- CoCuAl2 intermetallic (P4/mmm, #123), pressure: 10 GPa: DFT-PBE electronic DOS in a window of about ±0.2 eV centered on the Fermi energy 0.448 states/eV per atom
- ordered In0.5GaAl0.5Se3 (R3, #146), +1.6% isotropic strain within the (0001) plane: optB88-vdW (remark: doubtful) electronic DOS in a window of about ±0.2 eV centered on the Fermi energy 0.017 states/eV per atom
- AlB2-type NbB2 (P6/mmm): DFT-PBE electronic DOS in a window of about ±0.2 eV centered on the Fermi energy 0.340 states/eV per atom, average electron speed at the Fermi level 8.167 10⁵ m/s
- LaHfFe4Si4 (C2/m): DFT-PBEsol electronic DOS in a window of about ±0.2 eV centered on the Fermi energy 0.775 states/eV per atom
- magnesium cobalt palladium carbide (Mg2Co3Pd3C2) (P-4m2, #115): DFT-PBEsol electronic DOS in a window of about ±0.2 eV centered on the Fermi energy 0.567 states/eV per atom
- Rh (Fm-3m): DFT-PBE electronic DOS in a window of about ±0.2 eV centered on the Fermi energy 1.285 states/eV per atom, average electron speed at the Fermi level 6.165 10⁵ m/s
- tungsten arsenide (WAs2) (C2/m, #12), under uniaxial strain of +3% in the [100] direction: DFT-PBE electronic DOS in a window of about ±0.2 eV centered on the Fermi energy 0.459 states/eV per atom, energy relative to the unstrained structure 11.25 meV/atom, longitudinal stress in uniaxial tension (+) or compression (−) 6.453 GPa
- Pt3Se4Te2, sheet, +2% biaxial strain in its plane: DFT-PBE electronic DOS in a window of about ±0.2 eV centered on the Fermi energy 0.281 states/eV per atom
- sodium bismuth hydride (NaBiH6) (R-3, #148): DFT-PBE (remark: doubtful) electronic DOS in a window of about ±0.2 eV centered on the Fermi energy 0.063 states/eV per atom
- MnAg3 intermetallic (Cmmm, #65): PW91 (remark: not the ground state) electronic DOS in a window of about ±0.2 eV centered on the Fermi energy 0.470 states/eV per atom, average electron speed at the Fermi level 5.339 10⁵ m/s, degree of spin polarisation around EF -39.09 %, maximum spin magnetic moment on a single atom 3.821 μB
- silver indium gold antimonide (Ag3In3AuSb) (Pmm2, #25): DFT-PBEsol (remark: doubtful: the k-mesh, or the interpolation on it, may be too coarse) electronic DOS in a window of about ±0.2 eV centered on the Fermi energy 0.324 states/eV per atom
- Co2OSeI2 (Pmm2, #25): DFT (LDA) electronic DOS in a window of about ±0.2 eV centered on the Fermi energy 0.994 states/eV per atom, degree of spin polarisation around EF -51.79 %, maximum spin magnetic moment on a single atom 0.856 μB